First-principles data

ZrOs (R-3m) / DFT-r2SCAN / N(E) within ~0.4 eV of E_F 0.192 states/eV per atom
InAlN2 (P3m1), at 5 GPa / DFT-PBEsol / average volume per atom 12 Å3/atom
CaGeF6 (Fm-3m) / SevenNet-0 (machine-learned potential) / Hill shear modulus 23.13 GPa / isotropic Young's modulus in the Voigt–Reuss–Hill (VRH) scheme 61.00 GPa / E − E(R-3) 6.16 meV atom⁻¹ / Poisson's ratio (Hill) 0.318
CsRb2KS2 (P-4m2) / SevenNet-l3i5+D3(BJ) (machine-learned potential) / bulk elastic modulus 17 GPa
Ag2B2TeS2Se (C2) / DFT-HSE06 / average nearest-neighbor distance around S (CN = 2) 1.920 Å / average nearest-neighbor distance around Te (CN = 2) 2.330 Å
YCuSTe (R-3m) / vdW-DF2 / average volume per atom 26 Å3/atom
Rb3TeF (Pm-3m), +2% biaxial strain in the (001) plane / DFT-PBEsol / calculated minimum direct band gap 1.991 eV
hexagonal lithium peroxide, uniaxially strained by -1.5% along [11-20], zero transverse strain / DFT-PBEsol / lowest zone-center optical phonon frequency (negative if imaginary) 133.4 1/cm
La3Y3InGa2Ge3 (C2), (001) in-plane biaxial strain of -3% / DFT-PBEsol / lowest zone-center optical phonon frequency (negative if imaginary) 62.83 1/cm
AgCoB (P4/nmm) / DFT (LDA) / calculated E_g 0.0 eV
Ni2In3 (P-3m1) / DFT-r2SCAN / ρ(300 K) 7 μΩ-cm
MoPt2 (Immm) / PET-MAD-S 1.6 (machine-learned potential) (remark: without LO-TO splitting) / maximum zone-center phonon frequency (no LO-TO splitting) 193 1/cm